Calculated properties

## bare monoclinic HfO2(-111), reaction Hf* + MoF6(g) → [1 Mo in Hf's place, with 2 F adsorbed]* + HfF4(g) at a top Hf atom (originally bonded to 6 O), 1.31 nm² cell
HSE06-D3(BJ)//r2SCAN+rVV10 results
remark: not checked against measurements
reaction energy of the conversion: -2.39 eV

## bare Cu(111), 1,2,4-triazole adsorbed, 0.88 nm² cell
r2SCAN+rVV10 results
change in the cell's dipole moment on adsorption (positive if its positive end points outward): 0.33 e Å
change in work function on adsorption: -0.66 eV
zero-point correction to the adsorption energy: 0.02 eV
harmonic entropy of adsorption (250 °C, 1 bar): -158 J/(mol K)

## P42/nmc-phase Hf0.25Zr0.75O2 with 6.25% O-site vacancies left uncompensated, σ = 0, single SQS configuration, Zr24Hf8O60
GGA-PBEsol results
remark: the same calculation in r2SCAN+rVV10 missed its lab check
mean static permittivity (at fixed strain): 56.8
lowest principal static permittivity (at fixed strain): 20.9
middle principal static permittivity (at fixed strain): 72.5
highest principal static permittivity (at fixed strain): 77.0

## tungsten segregated at the Mo(110)∥N-terminated wz-AlN(000-1) coincidence interface, 1 solute per 0.84 nm², 6:5 surface unit cell match, twist angle 19.5°, AlN strain 1.4% and -0.6%
r²SCAN results
remark: not checked against measurements; an idealized interface, with no sites tried inside the AlN
segregation energy from a substitutional site in bulk Mo (negative if bound) (most stable site): -0.01 eV

## Li adatom on free-standing 1H-MoTe2 monolayer with a Mo monovacancy, adsorption site, 62-atom periodic sheet
HSE06+rVV10 on r2SCAN+rVV10 geometries results
highest filled level relative to the vacuum (on the atom's side): -4.77 eV
lowest empty level relative to the vacuum (on the atom's side): -3.88 eV

## silicon in No. 227, aluminum replacing silicon at the Shockley partial of 30° character, Burgers vector 1/6⟨112⟩, line along ⟨110⟩, glide plane (111), core structure: glide set, with its core atoms paired along the line, one defect per 15.4 Å of line
HSE06 on r2SCAN geometries results
remark: not checked against measurements
most stable charge state (at the core, Fermi level at mid-gap): -1 e
most stable charge state (in the bulk, Fermi level at mid-gap): -1 e

## BO on the mixed aluminum/cobalt-terminated CoAl (110) surface
optB88-vdW//rev-vdW-DF2 results
remark: the same calculation in rev-vdW-DF2 missed its lab check
formation energy (against BH3(g), H2O(g) and H2(g)): -2.40 eV

## TS2 for cleavage of the Si–O bond of the SiO2 model cluster Si(OH)2F-OSiH3 by NH3 in water, 3 further explicit waters, etchant at 1 mol/L, associative path; at this point: Si-O forms
B3LYP-D4/C-PCM results
Si-O distance (bond to the leaving group): 1.715 Å
magnitude of the imaginary frequency: 55 cm-1
Si-O distance (forming bond): 2.982 Å
angle between the forming bond and the bond to the leaving group: 82 degrees

## Sr + Zr system (two neutral atoms in free space), lowest-lying state found, central collision (b = 0), energy in the centre-of-mass frame
scalar-relativistic LDA results
remark: not checked against measurements
distance of closest approach (at 1 eV): 2.090 Å
distance of closest approach (at 3 eV): 1.938 Å
distance of closest approach (at 10 eV): 1.711 Å
distance of closest approach (at 30 eV): 1.460 Å
distance of closest approach (at 100 eV): 1.169 Å
distance of closest approach (at 300 eV): 0.905 Å

## amorphous In-Ga-Zn oxide (In:Ga:Zn = 2:2:1), O atom (bonded to 2 In, 1 Ga and 1 Zn; 3.43 Å from the defect) at interstitial H (charge +1; as a hydroxyl; nearest metals Zn at 2.4 Å, In at 2.6 Å, In at 2.7 Å, Zn at 2.8 Å and Ga at 2.9 Å)
r²SCAN results
remark: such values missed their lab check; a learned potential made the glass
quadrupole coupling C_Q of ¹⁷O: -3.35 MHz
field-gradient asymmetry η: 0.59

## rhombohedral molybdenum disulfide, Cl_S center, 3a site, CN = 3 (Mo), d_avg = 2.40 Å
DD-RSH-CAM results
remark: a charge may not be stable; this method missed its lab check
transition level above valence band (0/-1): 1.27 eV
transition level below conduction band (0/-1): 0.11 eV

## 3C-silicon carbide in No. 216, Cl_i center, charge state +1
PBEsol (partly with r2SCAN force constants) + T-matrix results
remark: not checked against measurements; the defect's scattering is probably a little low; a weak resonance can come from the cell's size; from a small supercell, whose images affect the defect strongly
resonant phonon-scattering frequency: 4.4 THz

## amorphous Hf2Si2O5N2, reaction Si-O + HF → Si-F + H-O of one molecule with one Si-O bond, at one 1.6 Å bond picked for a low transition state, with the attacked Si bonded to 3 O and 1 N, and the leaving O to 1 Si and 1 Hf at an angle of 137° to the bond
r2SCAN on r2SCAN+rVV10 geometries results
remark: not checked against measurements; a learned potential made the glass; other bonds change too; the search is unsure in glasses with a metal
energy of the molecule beside the bond before it reacts (relative to the free gas and the empty glass): -0.39 eV

## monoclinic ZrO2(001) ALD starting surface with 7.5 bridging hydroxyls (OH) per nm², reaction O-H* + Ti(OiPr)4 → O-Ti(OiPr)3* + iPrOH (first ligand exchange), periodic surface cell, 1.07 nm²
r2SCAN+rVV10 results
remark: not checked against measurements
adsorption energy before reaction (negative if bound): -2.44 eV
reaction energy (from the separated reactants to the separated products): -1.04 eV
reaction energy (from the separated reactants to the separated products, at the best site found): -2.33 eV
reaction energy (from the separated reactants to the adsorbed products, before desorption): -2.26 eV
desorption energy of the gaseous product: 1.23 eV

## cobalt disilicide in No. 225, self-supporting film (orientation (100), thickness 1.24 nm), 9 atomic layers, Si-terminated on both sides, T = 300 K, transport along [001]
r²SCAN results
remark: not checked against measurements
ballistic conductance per width: 14.6 G₀/nm
ballistic conductance per cross-sectional area: 0.915 ×10¹⁵ S/m²
ratio to the bulk's ballistic conductance per area: 1.15
ratio to the bulk's conductivity (at the same constant relaxation time): 0.962

## gas-phase dissociative electron attachment e⁻ + SnMeCl2 → SnCl2⁻ + CH3
CCSD(T)//ωB97X-D3(BJ) results
remark: not checked against measurements
thermochemical threshold energy at 0 K: -0.66 eV

## Pd5ZnP in No. 123
r2SCAN + Boltzmann transport results
remark: this method missed its lab check
electron mean free path at 295 K, as ρλ over the phonon-limited resistivity (along a): 13.5 nm
electron mean free path at 295 K, as ρλ over the phonon-limited resistivity (along c): 11.5 nm
current-weighted electron mean free path at 295 K (along a): 14.7 nm
current-weighted electron mean free path at 295 K (along c): 12.3 nm

## alpha-quartz SiO2 in P3221, interstitial C, net spin 0 μB at charge +2 and 1 μB at charge +1
r²SCAN results
remark: the same atoms are lower as another defect; a lower electronic state was found; one charge is never the lowest (negative U); the carrier changes its orbital on the way; one vibration describes it poorly; such barriers missed their lab check, and real ones can be far lower
classical capture barrier from the configuration-coordinate curves (hole capture at charge +1): 0.60 eV
Marcus capture barrier (hole capture at charge +1): 0.06 eV

## NiSi in Pnma, randomly placed interstitial C atoms, 12.0 per 100 lattice sites, begun on the site that a DFT search chose
GGA-PBEsol results
remark: the interstitials may not be on their most stable site; a cell changed shape, which a film might not allow; not fully relaxed
shortest distance from C to the nearest C: 3.00 Å
shortest distance from C to the nearest Ni: 1.88 Å
shortest distance from C to the nearest Si: 1.81 Å
shortest distance from Ni to the nearest Ni: 2.45 Å
shortest distance from Ni to the nearest Si: 2.18 Å
shortest distance from Si to the nearest Si: 2.46 Å

## amorphous InGaZnO4, O vacancy (charge +1; the missing O was bonded to 1 In, 1 Ga and 2 Zn; nearest metals Zn at 1.6 Å, Ga at 1.9 Å, Zn at 2.3 Å, In at 3.0 Å and Ga at 3.2 Å)
HSE06 results
remark: not checked against measurements; a learned potential made the glass; the structure isn't a minimum in HSE06
energy relative to the mean of the two neighbouring charge states (positive if this form is never stable): 1.08 eV

## a-In–Ga–Zn–O with cation ratio In:Ga:Zn = 2:1:2, In atom (neighbours O at 2.09, 2.10, 2.12, 2.16 and 2.20 Å; nearest metal Zn at 3.01 Å; 4.8 Å from the defect) at an O vacancy (charge +1; the missing O was bonded to 2 Ga and 1 Zn; nearest metals Ga at 1.6 Å, Ga at 1.9 Å, Zn at 2.1 Å, Zn at 3.0 Å and In at 3.2 Å)
r²SCAN results
remark: a learned potential made the glass; this form is never the stable one in HSE06
net s spin on the atom (in its PAW sphere): 0.002 electrons
net p spin on the atom (in its PAW sphere): 0.002 electrons
net d spin on the atom (in its PAW sphere): 0.001 electrons

## Ru(0001)-p(2×2)-O (θ = 1/4, hcp sites), Cl atom (in ClP; bonded to P) of reacted PCl3 (split into ClP (on O and Ru) and 2 × Cl (on Ru)), adsorbed at a surface density of 0.99 × 10¹⁴ per cm²
r2SCAN ΔSCF on r2SCAN+rVV10 geometries results
remark: its lab check passed, but had no case like this; other products may be lower
core-level Cl 2p3/2 binding energy (from the Fermi level, calibrated to one measured line): 198.57 eV

## c-boron nitride, H_i–Va_B complex, minimum-energy configuration at every charge state
r²SCAN results
remark: not checked against measurements
relaxation volume (charge -2, Fermi level at the valence band top): 2.9 Å³
relaxation volume (charge -2, Fermi level at the conduction band bottom): 1.9 Å³
slope of the formation energy with tensile biaxial strain in the (001) plane (charge -2, Fermi level at the valence band top): -113 meV/%
slope of the formation energy with tensile strain under uniaxial stress along [110] (charge -2, Fermi level at the valence band top, minimum over orientations): -77 meV/%
slope of the formation energy with tensile strain under uniaxial stress along [110] (charge -2, Fermi level at the valence band top, maximum over orientations): -36 meV/%

## the gas-phase dissociative electron attachment e⁻ + CH3CF=CH2 → CH2CFCH2 + H⁻, parent molecule: 2-fluoropropene
ωB97M-V//ωB97X-D3(BJ) results
remark: not checked against measurements
thermochemical threshold energy at 0 K: 3.02 eV

## Zr-substituted perovskite BaTiO3 (1 Zr on Ti sites per 8 formula units), space group R3m, zero stress, pseudocubic axes with a ≤ b ≤ c
LDA results
remark: the same calculation in PBEsol on the r2SCAN+rVV10 structure missed its lab check
optical permittivity along a: 5.93
optical permittivity along b: 5.93
optical permittivity along c: 5.93

## aluminum nitride, Ge_N center, total spin moment of 1 μB in the +4 charge state and 2 μB in the +3 charge state
DD-r2SCAN results
remark: one charge is never the lowest (negative U); an unsure charge correction; such values missed their lab check
relaxation energy (charge +4, from the geometry of charge +3): 0.98 eV
Huang Rhys factor (charge +4, from the geometry of charge +3): 36
effective phonon energy (charge +4, along the +4/+3 configuration coordinate): 23 meV
relaxation energy (charge +3, from the geometry of charge +4): 1.98 eV
Huang Rhys factor (charge +3, from the geometry of charge +4): 73
effective phonon energy (charge +3, along the +4/+3 configuration coordinate): 25 meV

## short-circuited MoN(0001)/AlN(0001)/MoN(0001) capacitor with a wurtzite film and Mo-terminated electrodes, 8 cation layers thick, NiAs-type MoN strained to match the film, single domain with abrupt interfaces, layers numbered along the polarization direction
r2SCAN+rVV10 results
remark: not checked against measurements
density of states at the Fermi level in cation plane 1: 0.016 per eV per cation
density of states at the Fermi level in cation plane 2: 0.0013 per eV per cation
density of states at the Fermi level in cation plane 3: 0.00015 per eV per cation
density of states at the Fermi level in cation plane 4: 2.1e-05 per eV per cation
density of states at the Fermi level in cation plane 5: 9e-05 per eV per cation
density of states at the Fermi level in cation plane 6: 0.00055 per eV per cation

## the reaction BCl3* → BCl2* + Cl* on Mo(321) precovered with 23.4 B per nm², 1.11 nm² cell
rev-vdW-DF2 results
remark: the layer has a lower arrangement that the search missed; the saddle has no imaginary mode on a rigid slab; the surface itself rearranges; counts from the reactant's rearranged layer
B-Cl distance in the transition state (breaking bond): 2.11 Å
net Bader charge on the adsorbate in the transition state: -0.55 e
zero-point correction to the forward barrier: -0.01 eV

## amorphous Al2O3 with 7.2 OH per nm², reaction O-H* + Mo(NtBu)2(NMe2)2 → O-Mo(NtBu)2(NMe2)* + HNMe2 (Mo(NtBu)2(NMe2)2 = bis(tert-butylimido)bis(dimethylamido)molybdenum) at a full inhibitor layer of bis(dimethylamino)dimethylsilane (bound by SiMe2(NMe2)2 + H* → SiC4H12N* + C2H7N; 1.8 per nm²), 1.11 nm² cell
optB88-vdW//r2SCAN+rVV10 results
remark: not checked against measurements; one patch of a glass that a learned potential made; the slab has a lower form
reaction energy (from the separated reactants to the adsorbed products): -0.31 eV

## hydrogenated amorphous silicon carbon nitride (SiCN:H) with 39 at.% H (model composition Si36N22C28H54), one CO2 molecule, at the migration bottleneck of one glass model, centred 2.18 Å from the nearest atom before gas insertion, tightest contact 2.37 Å from guest O to host H
transition-state theory on r2SCAN+rVV10 results
remark: not checked against measurements; the glass is a bond-switching model; for the intact gas, which may also react with the glass; the top is approximate, as no saddle converged; uncertain by an order of magnitude or more; a real film may be far more permeable
log10 of the permeability in mol/(m s Pa) (that cell's, dilute gas, 200 °C): -14.2
log10 of the permeability in mol/(m s Pa) (that cell's, dilute gas, 400 °C): -14.2

## CH3CH(CH)O adsorbed on Si/Ti-terminated C54-TiSi2(131) (axes a < b < c)
r2SCAN+rVV10//rev-vdW-DF2 results
remark: the same calculation in rev-vdW-DF2 missed its lab check
formation energy (against CH4(g), H2O(g) and H2(g)): 1.48 eV

## gas-phase dissociative electron attachment e⁻ + Ge(OH)(hfac) → Ge(hfac) + OH⁻, hfac: hexafluoroacetylacetonato
ωB97M-V//ωB97X-D3(BJ) results
remark: not checked against measurements
thermochemical threshold energy at 0 K: 2.10 eV